{"formula": "Rh3Ga", "sg": "Pm-3m", "xc": "PBEsol", "softest optical mode frequency at q = 0 (negative if unstable) [cm-1]": 144.6, "e-ph coupling constant": 0.671, "electron mean free path λ (300 K) [nm]": 2.994}
{"formula": "TaNiGa", "sg": "F-43m", "case": "biaxial ε∥ = +2%, (001) plane", "xc": "PBEsol", "remark": "without LO-TO splitting", "maximum zone-center phonon frequency (no LO-TO splitting) [cm-1]": 264}
{"formula": "Ti2RuZn", "sg": "P4/mmm", "xc": "PET-OMat-S (machine-learned potential)", "average volume per atom [Å^3/atom]": 15.1}
{"formula": "Al5As2Sb3", "sg": "R3m", "xc": "PBEsol", "K0 [GPa]": 59}
{"formula": "Gd3Na2InS6", "sg": "C2/m", "xc": "r2SCAN", "E_f [eV per atom]": -1.92}
{"formula": "Mg7CdO8", "sg": "Cmmm", "xc": "HSE06", "calculated Eg^dir [eV]": 5.174}
{"formula": "CdB2SiO6", "sg": "R-3", "case": "constrained to the CdB2GeO6 lattice", "xc": "r2SCAN", "softest optical mode frequency at q = 0 (negative if unstable) [cm-1]": 124.6, "relative permittivity εr (electronic contribution, averaged over directions)": 3.290, "isotropically averaged refractive index n(λ → ∞)": 1.814, "birefringence (ne − no)": -0.093}
{"formula": "Sc3In3Al2N8", "sg": "P2/m", "case": "under uniaxial strain of -3% in the [010] direction, other dimensions fixed", "xc": "r2SCAN", "average nearest-neighbour interatomic distance [angstrom]": 2.156, "min. Al–1NN distance [angstrom]": 2.093, "distance from Al to its farthest first-shell neighbor [angstrom]": 2.208}
{"formula": "fcc Au", "case": "under uniaxial strain of -1.5% in the [001] direction", "xc": "PBEsol", "basal-plane ρλ [10⁻¹⁶ Ω m²]": 8.322, "ρλ product along [001] [10⁻¹⁶ Ω m²]": 8.484}
{"formula": "InAl3Sb4", "sg": "P3m1", "case": "biaxial ε∥ = +2%, (11-20) plane", "xc": "r2SCAN", "average volume per atom [Å^3/atom]": 31.7}
{"formula": "BaSrSi", "sg": "F-43m", "xc": "PET-OMat-S (machine-learned potential)", "K0 [GPa]": 23}
{"formula": "Rb2Cs2Zn4As3P", "sg": "Cm", "xc": "PET-MAD-S 1.6 (machine-learned potential)", "shear modulus (VRH average) [GPa]": 24.44, "Hill-averaged Young's modulus [GPa]": 59.41, "ω_max(Γ) of the simulation cell [cm-1]": 302.0, "ΔE_mix vs. P-3m1 RbCsZn2P2 and P-3m1 RbCsZn2As2 [meV/atom]": 3.292, "polycrystalline Poisson's ratio ν (Hill average)": 0.215, "longitudinal wave speed cL in a polycrystal [km s⁻¹]": 3.837}